DFT results

TiVP2 (P-3m1) was studied in r2SCAN, where its real relative permittivity (n² − k²) at 633 nm equals 2.6 and its imaginary part of the dielectric function at 633 nm equals 17. Within r2SCAN, Pt1 Sc2 (Pnma) is found to have a real relative permittivity (n² − k²) at 633 nm of -0.21 and an imaginary part of the dielectric function at 633 nm of 19. Within r2SCAN, Rh2 S3 Sn1 (P3̄m1) is found to have a real relative permittivity (n² − k²) at 633 nm of 6.9 and an imaginary part of the dielectric function at 633 nm of 17. Mn7 O12 Sm1 (Im3̄) was studied in r2SCAN+U, where its real relative permittivity (n² − k²) at 633 nm equals 1.1 and its imaginary part of the dielectric function at 633 nm equals 1.4. CaEu2AsBr3 (P4/mmm) was studied in r2SCAN+rVV10, where its real relative permittivity (n² − k²) at 633 nm equals 5.7 and its imaginary part of the dielectric function at 633 nm equals 2.2. In3 Mg3 Rh2 Zn1 (P6̄2m) was studied in r2SCAN, where its real relative permittivity (n² − k²) at 633 nm equals -9.4 and its imaginary part of the dielectric function at 633 nm equals 16. Within r2SCAN, Ni4 Pd5 (I4/mmm) is found to have a real relative permittivity (n² − k²) at 633 nm of -16 and an imaginary part of the dielectric function at 633 nm of 19. Ir2 Ti1 Y1 (Fm3̄m) was studied in r2SCAN, where its real relative permittivity (n² − k²) at 633 nm equals -4.9 and its imaginary part of the dielectric function at 633 nm equals 14. Within r2SCAN+rVV10, La6 N1 S2 Se3 (C2/m) is found to have a real relative permittivity (n² − k²) at 633 nm of -1.1 and an imaginary part of the dielectric function at 633 nm of 2.1. Within r2SCAN, Hg4 K1 Na2 (I4/mmm) is found to have a real relative permittivity (n² − k²) at 633 nm of -3.1 and an imaginary part of the dielectric function at 633 nm of 3.5. Within r2SCAN, Al1 Ca1 Ga1 Ir1 (C2/m) is found to have a real relative permittivity (n² − k²) at 633 nm of -7.9 and an imaginary part of the dielectric function at 633 nm of 12. Within r2SCAN, Mg4ZnGa3 (P4/mmm) is found to have a real relative permittivity (n² − k²) at 633 nm of -25 and an imaginary part of the dielectric function at 633 nm of 4.7. Within r2SCAN, B3 Fe1 V1 (Cmcm) is found to have a real relative permittivity (n² − k²) at 633 nm of 3.9 and an imaginary part of the dielectric function at 633 nm of 24. Mo3 S6 Te2 W1 (P6̄m2) was studied in r2SCAN+rVV10, where its real relative permittivity (n² − k²) at 633 nm equals 17 and its imaginary part of the dielectric function at 633 nm equals 8.0. Within r2SCAN, In1 Ni1 Pt1 Ti1 (F4̄3m) is found to have a real relative permittivity (n² − k²) at 633 nm of 5.5 and an imaginary part of the dielectric function at 633 nm of 23. Within r2SCAN, Fe2 Ga1 Mn1 (I4/mmm) is found to have a real relative permittivity (n² − k²) at 633 nm of 0.75 and an imaginary part of the dielectric function at 633 nm of 28. Y5GeSe4 (I4/m) was studied in r2SCAN, where its real relative permittivity (n² − k²) at 633 nm equals 3.6 and its imaginary part of the dielectric function at 633 nm equals 3.1. Ag5 Ga2 Sn1 (Immm) was studied in r2SCAN, where its real relative permittivity (n² − k²) at 633 nm equals -23 and its imaginary part of the dielectric function at 633 nm equals 17. Ge4 Y1 Zr1 (Amm2) was studied in r2SCAN, where its real relative permittivity (n² − k²) at 633 nm equals 0.76 and its imaginary part of the dielectric function at 633 nm equals 20. Within r2SCAN, Sc3Ir4In (R-3m) is found to have a real relative permittivity (n² − k²) at 633 nm of -5.1 and an imaginary part of the dielectric function at 633 nm of 16. Within r2SCAN, B4 Co4 Mg1 Sc1 (P4/mmm) is found to have a real relative permittivity (n² − k²) at 633 nm of 1.2 and an imaginary part of the dielectric function at 633 nm of 21. Within r2SCAN, Cu2 Ge4 Y3 (C2/m) is found to have a real relative permittivity (n² − k²) at 633 nm of 2.8 and an imaginary part of the dielectric function at 633 nm of 19. Ag1 In4 Sc5 (P4/mmm) was studied in r2SCAN, where its real relative permittivity (n² − k²) at 633 nm equals 2.0 and its imaginary part of the dielectric function at 633 nm equals 16. Within r2SCAN, Ga8 Mg2 Ni1 (P4/mmm) is found to have a real relative permittivity (n² − k²) at 633 nm of -32 and an imaginary part of the dielectric function at 633 nm of 30. Pt2AuZn3 (P4/mmm) was studied in r2SCAN, where its real relative permittivity (n² − k²) at 633 nm equals -11 and its imaginary part of the dielectric function at 633 nm equals 9.6. Au1 La1 Pd1 Sn2 (I4̄m2) was studied in r2SCAN, where its real relative permittivity (n² − k²) at 633 nm equals 0.44 and its imaginary part of the dielectric function at 633 nm equals 16. H6 Na1 Ni1 Y1 (F4̄3m) was studied in r2SCAN, where its real relative permittivity (n² − k²) at 633 nm equals 1.3 and its imaginary part of the dielectric function at 633 nm equals 4.1. CeAu4Si2 (Cmmm) was studied in r2SCAN, where its real relative permittivity (n² − k²) at 633 nm equals -2.6 and its imaginary part of the dielectric function at 633 nm equals 16. Within r2SCAN, Ir1 Ni2 Zr1 (P4/mmm) is found to have a real relative permittivity (n² − k²) at 633 nm of 21 and an imaginary part of the dielectric function at 633 nm of 36. Ag1 Al2 La1 Pt1 (P4/nmm) was studied in r2SCAN, where its real relative permittivity (n² − k²) at 633 nm equals -6.6 and its imaginary part of the dielectric function at 633 nm equals 13. S1 Sc1 Y1 (P3m1) was studied in r2SCAN, where its real relative permittivity (n² − k²) at 633 nm equals 3.4 and its imaginary part of the dielectric function at 633 nm equals 11. Ag3 F12 Li4 Rb1 (Im3̄) was studied in r2SCAN, where its real relative permittivity (n² − k²) at 633 nm equals 3.9 and its imaginary part of the dielectric function at 633 nm equals 0.34.